compound  space group  case  method  strain energy [meV/atom]  ⟨σ∥⟩ (tension positive) [GPa]
SiGe  R-3m  +1% biaxial strain in the (0001) plane  GGA-PBE  2.458  1.753